DFT results

Task: estimate the r2SCAN+U result for Cu5O10P2 [P-1, #2] (remark: without LO-TO splitting).
Answer: highest optical phonon frequency at Γ 1141 1/cm

Task: estimate the HSE06+D3 result for AlAuTe2 [I-42d, #122] (remark: without LO-TO splitting).
Answer: highest optical phonon frequency at Γ 338 1/cm